Calculated properties

Task: estimate the r2SCAN meta-GGA result for Sn diffusion along the Σ3 (112)[1-10] symmetric tilt grain boundary in fcc Rh (remark: this method missed its lab check).
Answer: migration energy of the Sn–vacancy pair on Rh sites along [1-10] 1.36 eV, migration energy of the Sn–vacancy pair on Rh sites along [11-1] 1.50 eV, Sn interstitial/interstitialcy migration energy, [1-10] direction 0.91 eV and Sn interstitial/interstitialcy migration energy, [11-1] direction 1.06 eV